Compound & Symmetry & Case & Theory & Enthalpy of formation [eV per atom] & experimental value \\
\hline
ThAsTe & P4/nmm & - & r²SCAN+rVV10 & -1.4 & - \\
BeSO$_4$ & Pc & - & HSE & -1.9 & BeSO4 (α, I-4): formation enthalpy -288.05 kcal/mol (298 K) \\
Fe2Ge & P6/mmm & - & r²SCAN & 0.2 & - \\
EuMoO3 & Pm-3m & - & GGA-PBE & -2.3 & - \\
lanthanum scandium aluminum oxide La$_2$ScAlO$_6$ & P2$_1$/c & - & r²SCAN & -3.7 & - \\
yttrium palladium telluride Y$_2$Pd$_3$Te$_3$ & Imm2 & - & r²SCAN+rVV10 & -1.1 & - \\
La$_4$CaSb$_4$Te & I4/mmm & - & r²SCAN & -1.6 & - \\
AgBiOSe & P4/nmm & - & HSE06+D3 & -0.7 & - \\
GdRbTeS & Pmmn & - & HSE & -1.8 & - \\
NbSeCl & R3m & - & vdW-DF-cx & -1.2 & - \\
RbBaPt4 & Cmmm & - & r²SCAN & -0.5 & - \\
vanadium beryllium germanide V$_2$Be$_3$Ge & P6$_3$/mmc & NSP calculation & r²SCAN & -0.3 & - \\
MgIn2Te4 & R-3m & - & r²SCAN+rVV10 & -0.6 & - \\
Sr3Tm2O6 & R3 & - & r²SCAN & -3.4 & - \\
sodium iron palladium fluoride NaFePdF$_6$ & P312 & - & r²SCAN+rVV10 & -2.3 & - \\
Ba$_2$AsI & R$\bar{3}$m & - & r²SCAN & -1.8 & - \\
potassium lanthanum platinum oxide KLaPtO$_3$ & Pmmn & - & r²SCAN & -2.0 & - \\
rubidium aluminum sulfide RbAlS$_2$ & I$\bar{4}$ & - & r²SCAN+rVV10 & -1.5 & - \\
calcium palladium hydride CaPd$_2$H$_2$ & P$\bar{3}$m1 & - & r²SCAN & -0.3 & - \\
PrB2O4Cl & P-1 & - & r²SCAN & -2.9 & - \\
cesium zirconium selenide Cs$_4$ZrSe$_4$ & P$\bar{4}$2$_1$c & - & GGA-PBE & -1.3 & - \\
titanium technetium oxide TiTcO$_4$ & P2/c & - & r²SCAN+U & -2.5 & - \\
Zn$_2$NCl & R$\bar{3}$m & - & r²SCAN & -0.4 & - \\
Hf-Ir-Pd compound HfIrPd$_2$ & P4/mmm & - & r²SCAN & -0.8 & - \\